## m-hafnia, substitutional Cr on the Hf site, charge -1, spin 3/2, about C1 symmetry, nucleus: O with 1 Cr at 1.94 Å and 2 Hf at 2.04 to 2.05 Å, 1.94 Å from the atom with the most spin
DD-PBE0 on HSE06 geometries results
isotropic hyperfine parameter a for ¹⁷O: 2.42 MHz
anisotropic ¹⁷O hyperfine coupling constant b (A∥ = a + 2b): 2.05 MHz
nuclear quadrupole coupling constant of ¹⁷O: -2.00 MHz
Voronoi spin population of the atom: 0.008 electrons

## alpha-quartz silicon dioxide (space group P3_221, no. 154), substitutional Cr on the Si site, charge +1, spin 1/2, about C2 symmetry, nucleus: O with 2 Si at 1.60 to 1.63 Å, 3.5 Å from the atom with the most spin, mean of 2 alike
PBEsol on HSE06 geometries results
isotropic hyperfine parameter a for ¹⁷O: -1.33 MHz
anisotropic ¹⁷O hyperfine coupling constant b (A∥ = a + 2b): -0.49 MHz
nuclear quadrupole coupling constant of ¹⁷O: -5.19 MHz
Voronoi spin population of the atom: 0.001 electrons